| crystal | symmetry | functional | shear modulus (VRH average) [GPa] | VRH Young's modulus [GPa] | C11 [GPa] | C12 [GPa] | C13 [GPa] | C33 [GPa] |
|---|---|---|---|---|---|---|---|---|
| ordered ZrS1.5Se0.5 | #156 | MACE-MPA-0+D3(BJ) (machine-learned potential) | 19.88 | 51.38 | 133.3 | 26.91 | 11.47 | 49.89 |